DFT results

According to ωB97M-V//ωB97X-D3(BJ), gaseous ScCl2(SMe2) (name: dichloro(dimethyl sulfide)scandium) (remark: not checked against measurements; a ground state's spin is unsure) has an adiabatic electron affinity of 0.45 eV.
At the CCSD(T)//ωB97X-D3(BJ) level, gaseous SiCp (name: (cyclopentadienyl)silicon) (remark: not checked against measurements; a ground state's spin is unsure) shows an adiabatic electron affinity (the anion is rearranged) of 0.76 eV and an anion vertical detachment energy (the anion is rearranged) of 1.57 eV.
At the ωB97M-V//ωB97X-D3(BJ) level, gaseous BCl2Br (name: bromodichloroborane) (remark: not checked against measurements) shows an adiabatic electron affinity of 0.54 eV and an anion vertical detachment energy of 1.70 eV.
According to r2SCAN-D4//ωB97X-D3(BJ), gaseous i-C3F7OCH3 (name: heptafluoroisopropyl methyl ether) (remark: not checked against measurements) has an adiabatic electron affinity (the anion is in loosely held pieces) of 0.93 eV and an anion vertical detachment energy (the anion is in loosely held pieces) of 4.58 eV.
According to ωB97M-V//ωB97X-D3(BJ), gaseous WO2(OiPr) (name: isopropoxodioxotungsten) (remark: not checked against measurements) has an adiabatic electron affinity of 2.08 eV.
At the ωB97M-V//ωB97X-D3(BJ) level, gaseous SiBr(NMe2)3 (name: bromotris(dimethylamino)silane) (remark: not checked against measurements; the ion is at best metastable; a dipole-bound anion wouldn't show in this basis) shows an adiabatic electron affinity of -0.72 eV.
At the ωB97M-V//ωB97X-D3(BJ) level, gaseous SnMe2(OSiH3) (name: dimethyl(siloxo)tin) (remark: not checked against measurements) shows an adiabatic electron affinity of 2.21 eV.
At the B2GP-PLYP-D3(BJ)//ωB97X-D3(BJ) level, gaseous Al(allyl)Me2 (name: (allyl)dimethylaluminium) (remark: not checked against measurements; the ion is at best metastable) shows an adiabatic electron affinity of -0.10 eV and an anion vertical detachment energy of 0.86 eV.
According to ωB97M-V//ωB97X-D3(BJ), gaseous Cu(OAc)2 (name: bis(acetato)copper) (remark: not checked against measurements; the double hybrid and the other functionals disagree) has an adiabatic electron affinity (the anion is rearranged) of 2.46 eV and an anion vertical detachment energy (the anion is rearranged) of 4.04 eV.
According to CCSD(T)//ωB97X-D3(BJ), gaseous SiF3(OiPr) (name: trifluoro(isopropoxy)silane) (remark: not checked against measurements; the ion is at best metastable; a dipole-bound anion wouldn't show in this basis) has an adiabatic electron affinity of -0.82 eV.
According to CCSD(T)//ωB97X-D3(BJ), gaseous IrMeCl3 (name: trichloro(methyl)iridium) (remark: not checked against measurements; a ground state's spin is unsure) has an adiabatic electron affinity of 3.44 eV and an anion vertical detachment energy of 3.63 eV.
At the B2GP-PLYP-D3(BJ)//ωB97X-D3(BJ) level, gaseous tBu (name: tert-butyl radical) (remark: the ion is at best metastable) shows an adiabatic electron affinity of -0.14 eV.
At the r2SCAN-D4//ωB97X-D3(BJ) level, gaseous CoI(CO)2 (name: dicarbonyliodocobalt) (remark: not checked against measurements) shows an adiabatic electron affinity of 2.29 eV.
At the ωB97M-V//ωB97X-D3(BJ) level, gaseous CH2FCl (name: chlorofluoromethane) (remark: not checked against measurements) shows an adiabatic electron affinity (the anion is in loosely held pieces) of 0.30 eV.
At the ωB97M-V//ωB97X-D3(BJ) level, gaseous Co(CO)2(NH3) (name: amminedicarbonylcobalt) (remark: not checked against measurements) shows an adiabatic electron affinity of 0.16 eV.
At the ωB97M-V//ωB97X-D3(BJ) level, gaseous BCl3(NH3) (name: amminetrichloroboron) (remark: not checked against measurements; the ion is at best metastable; a dipole-bound anion wouldn't show in this basis) shows an adiabatic electron affinity (the anion is in loosely held pieces) of -0.32 eV.
At the CCSD(T)//ωB97X-D3(BJ) level, gaseous SiEtCl2 (name: dichloro(ethyl)silicon) shows an adiabatic electron affinity of 2.23 eV.
At the ωB97M-V//ωB97X-D3(BJ) level, gaseous (CH3)2CHNNNH (remark: not checked against measurements) shows an adiabatic electron affinity of 1.88 eV.
At the ωB97M-V//ωB97X-D3(BJ) level, gaseous CoCl(NMe3) (name: chloro(trimethylamine)cobalt) (remark: not checked against measurements; the ion is at best metastable) shows an adiabatic electron affinity of -0.30 eV.
According to PBE0-D3(BJ)//ωB97X-D3(BJ), gaseous Zr(NHMe)4 (name: tetrakis(methylamido)zirconium) (remark: not checked against measurements; more diffuse functions might bind the anion more; the ion is at best metastable) has an adiabatic electron affinity of -0.48 eV and an anion vertical detachment energy of 0.26 eV.
At the CCSD(T)//ωB97X-D3(BJ) level, gaseous BH(NH2) (name: amidohydridoboron) (remark: not checked against measurements; more diffuse functions might bind the anion more; the ion is at best metastable) shows an adiabatic electron affinity of -0.08 eV and an anion vertical detachment energy of 0.13 eV.
According to r2SCAN-D4//ωB97X-D3(BJ), gaseous TiCpBr (name: bromo(cyclopentadienyl)titanium) (remark: not checked against measurements; a ground state's spin is unsure) has an adiabatic electron affinity of 0.79 eV and an anion vertical detachment energy of 0.84 eV.
At the ωB97M-V//ωB97X-D3(BJ) level, gaseous Co(CO)(PF3) (name: carbonyl(trifluorophosphine)cobalt) (remark: not checked against measurements; a ground state's spin is unsure; spin-contaminated) shows an adiabatic electron affinity of 0.88 eV.
At the PBE0-D3(BJ)//ωB97X-D3(BJ) level, gaseous SiCl2(NH2)2 (name: diaminodichlorosilane) (remark: not checked against measurements; the ion is at best metastable) shows an adiabatic electron affinity of -0.06 eV and an anion vertical detachment energy of 2.15 eV.
At the r2SCAN-D4//ωB97X-D3(BJ) level, gaseous AlH3(OH2) (name: aquatrihydridoaluminium) (remark: not checked against measurements; the ion is at best metastable; a dipole-bound anion wouldn't show in this basis) shows an adiabatic electron affinity (the anion is in loosely held pieces) of 0.16 eV.
At the CCSD(T)//ωB97X-D3(BJ) level, gaseous TeF3 (name: tellurium trifluoride) shows an adiabatic electron affinity of 3.01 eV.
At the B2GP-PLYP-D3(BJ)//ωB97X-D3(BJ) level, gaseous SnMe3(SiMe3) (name: trimethyl(trimethylsilyl)tin) (remark: not checked against measurements; the ion is at best metastable) shows an adiabatic electron affinity of -0.62 eV and an anion vertical detachment energy of 0.52 eV.
At the B2GP-PLYP-D3(BJ)//ωB97X-D3(BJ) level, gaseous Si(CF3)F (name: fluoro(trifluoromethyl)silicon) shows an adiabatic electron affinity of 1.37 eV.
At the CCSD(T)//ωB97X-D3(BJ) level, gaseous NbS (name: niobium monosulfide) (remark: not checked against measurements; a ground state's spin is unsure) shows an adiabatic electron affinity of 1.35 eV and an anion vertical detachment energy of 1.35 eV.
At the CCSD(T)//ωB97X-D3(BJ) level, gaseous BCl2(NEtMe) (name: dichloro(ethylmethylamino)borane) (remark: not checked against measurements; the ion is at best metastable; a dipole-bound anion wouldn't show in this basis) shows an adiabatic electron affinity of -0.68 eV.
At the B2GP-PLYP-D3(BJ)//ωB97X-D3(BJ) level, gaseous SnH3Me (name: trihydrido(methyl)tin) (remark: not checked against measurements; the ion is at best metastable) shows an adiabatic electron affinity of -0.69 eV and an anion vertical detachment energy of 0.82 eV.
At the B2GP-PLYP-D3(BJ)//ωB97X-D3(BJ) level, gaseous RuOF3 (name: trifluorooxoruthenium) (remark: not checked against measurements; a ground state's spin is unsure) shows an adiabatic electron affinity of 3.39 eV and an anion vertical detachment energy of 3.65 eV.